Calculated properties

When V$_{5}$Se$_{4}$ (C2/m) is calculated with r²SCAN, the net moment is 0.00 μB/atom.

When a bilayer with LaOBr on top of antimonene is calculated with r2SCAN+rVV10 with HSE06 band edges (remark: this method failed a lab check: barrier for holes), the hole barrier from the lower sheet into the upper is 3.06 eV.